Calculated properties

Ruddlesden–Popper Sr3Ti2O7 in I4/mmm, neutral O vacancy (site 3 of 3), 24-atom cell, from the pure elements
functional: PBE
defect formation enthalpy ΔH_f: 5.60 eV

tetragonal RhNiAs in P4/nmm, neutral As-on-Rh antisite defect, 24-atom host supercell, chemical potentials taken from the elemental phases
functional: LAK
remark: doubtful: it includes the strain energy of another functional's geometry
defect formation enthalpy ΔH_f: 4.10 eV

monoclinic Ga3V3N8 in Pm, neutral vanadium-site vacancy (site 1 of 3), 28-atom host supercell, chemical potentials taken from the elemental phases
functional: PBEsol
defect formation enthalpy ΔH_f: 8.09 eV

tetragonal TiNbCN in I-4m2, neutral N-site vacancy (next to 2 Nb and 4 Ti), 32-atom host supercell, chemical potentials taken from the elemental phases
functional: SCAN
remark: doubtful: it includes the strain energy of another functional's geometry
defect formation enthalpy ΔH_f: 2.42 eV

beta-Ga2Se3 in Cc, neutral Ga vacancy (site 1 of 2), 30-atom cell, Ga-rich
functional: PBEsol
defect formation enthalpy ΔH_f: 2.91 eV

trigonal In4PAs2Sb in P3m1, neutral In-site vacancy (next to 3 As and 1 Sb), 32-atom host supercell, chemical potentials taken from the elemental phases
functional: r2SCAN
remark: doubtful
defect formation enthalpy ΔH_f: 3.10 eV

W2S3Te in P3m1, neutral Te interstitial, 24-atom cell, from the pure elements
functional: PBE+D3(BJ)
defect formation enthalpy ΔH_f: 4.94 eV

trigonal In2BAs3 in P3m1, neutral In interstitial, biaxially strained by +3% in the (0001) plane (ordered-cell indices), supercell of 24 atoms, chemical potentials of the pure elements
functional: PET-OMat-S (machine-learned potential)
defect formation enthalpy ΔH_f: 0.91 eV